Simulation summary

compound & space group & functional & maximum zone-centre phonon frequency ω$_{max}$ of the modelled cell [cm^-1] \\
\hline
CaAu$_{3}$Al$_{2}$ & #191 & DFT-HSE06 & 336.7 \\